{"compound": "BaTeO4", "space_group": "P21/c", "system": "(001) surface, 20.3 Å film", "method": "r2SCAN", "computed smallest direct gap [eV]": 3.082}
{"compound": "Zr₄Cu₃", "space_group": "No. 139", "system": "(1 1 0)-oriented surface, 11.4 Å film", "method": "EAM (force field)", "surface energy [J/m²]": 1.24}
{"compound": "HfFeRhIn", "space_group": "No. 216", "system": "Pb_In center, 1 in 8", "method": "r2SCAN", "remark": "doubtful", "substitution energy [eV]": 0.05}
{"compound": "Mn₂Fe₃Ni₅", "space_group": "No. 10", "system": "neutral V_Mn center, 30-atom cell, from the pure elements", "method": "SOGGA11", "remark": "doubtful: it includes the strain energy of another functional's geometry", "formation energy [eV]": 0.43}
{"compound": "M-type GdTaO4", "space_group": "C2/c", "system": "Ir substituting for Ta, 1 in 4", "method": "PBEsol+SOC", "remark": "doubtful", "net spin moment of the cell [μB]": 26.66, "largest spin moment on one atom [μB]": 6.735, "largest orbital moment on one atom, in size [μB]": 0.160}
{"compound": "Pb4SSe2Te", "space_group": "P2/m", "system": "neutral Te-on-Pb antisite (next to 1 S, 3 Se and 2 Te), 32-atom cell, from the pure elements", "method": "r²SCAN+rVV10", "remark": "doubtful: the cells may differ in a second way, such as a distortion that only some of them made, so their differences needn't come from the stated change", "formation energy [eV]": 1.92}
{"compound": "ordered BaMg₂Sn₁.₅Ge₀.₅", "space_group": "No. 115", "method": "PBEsol", "density of states within about 0.4 eV of the Fermi level [states/eV per atom]": 0.277}
{"compound": "W2SeTe3", "space_group": "P-3m1", "system": "neutral W-on-Te antisite (site 1 of 3), 48-atom cell", "method": "HSE06", "remark": "doubtful", "net spin moment of the cell [μB]": 0.500, "largest spin moment on one atom [μB]": 0.203}
{"compound": "ScTiCo₂", "system": "(110)-oriented film, about 8 Å thick, with Lu for the outermost Sc", "method": "PBEsol", "work function [eV]": 3.76}
{"compound": "AgAl₇", "space_group": "No. 225", "system": "Cd_Ag center, 1 in 4", "method": "rVV10", "remark": "doubtful", "density of states within about 0.4 eV of the Fermi level [states/eV per atom]": 0.367}
{"compound": "Mn₂RuSn", "space_group": "No. 216", "system": "(1 1 0)-oriented surface, 8.6 Å film", "method": "LDA", "remark": "doubtful", "work function [eV]": 4.65}
{"compound": "Co₅NiSe₈", "space_group": "No. 119", "system": "neutral V_Co center (4-fold site), 28-atom cell", "method": "PBEsol+DMFT", "largest lasting moment of a d shell in the paramagnet [μB]": 0.466, "largest instantaneous moment of a d shell [μB]": 1.539}
{"compound": "SiBiTe₃", "system": "isolated sheet", "method": "HSE06", "ionization potential [eV]": 5.75}
{"compound": "Rb₂RhCo₂S₄", "space_group": "No. 69", "system": "Fe_Co center, 1 in 8", "method": "r²SCAN+rVV10", "net spin moment of the cell [μB]": 13, "largest spin moment on one atom [μB]": 2.312}
{"compound": "TiTaMoRh", "space_group": "No. 216", "system": "(1 1 0)-oriented surface, 6.6 Å film", "method": "optB88-vdW", "remark": "doubtful: it includes the strain energy of another functional's geometry", "surface energy [J/m²]": 2.75}
{"compound": "Ca₂CuGe₂", "space_group": "No. 12", "system": "(0 1 0)-oriented surface, 8.6 Å film", "method": "r2SCAN", "surface energy [J/m²]": 1.13}
{"compound": "TaV₄Si", "space_group": "No. 65", "method": "r2SCAN", "formation energy [eV per atom]": -0.19}
{"compound": "Ti2NbRu3", "space_group": "P4/mmm", "method": "MACE-MPA-0 (machine-learned potential)", "bulk modulus [GPa]": 217}
{"compound": "Pt4Cu3Al3", "space_group": "P3m1", "system": "(11-20) surface, 8.3 Å film", "method": "WC", "work function [eV]": 4.57}
{"compound": "Hf₃V₂Se₉Te", "space_group": "No. 156", "method": "MS-PBEl", "density of states within about 0.4 eV of the Fermi level [states/eV per atom]": 0.303, "spin polarisation near the Fermi level [%]": 61.37, "largest spin moment on one atom [μB]": 1.500}
{"compound": "Gd₃InO₆", "space_group": "No. 36", "system": "neutral In_Gd center (site 1 of 2), 40-atom cell", "method": "PBEsol", "computed widest gap near the Fermi level [eV]": 1.879, "computed gap between filled and empty levels [eV]": 1.879}
{"compound": "WZ indium phosphide", "system": "Ni_In center, 1 in 18", "method": "PBEsol", "remark": "doubtful", "substitution energy [eV]": 1.39}
{"compound": "MgSc₂Ru₄Al", "space_group": "No. 123", "system": "neutral V_Al center, 32-atom cell", "method": "WC", "density of states within about 0.4 eV of the Fermi level [states/eV per atom]": 0.827}
{"compound": "TaCo₃", "space_group": "No. 194", "system": "(0001)-oriented surface, 6.2 Å film", "method": "PET-OMat-S (machine-learned potential)", "surface energy [J/m²]": 2.40}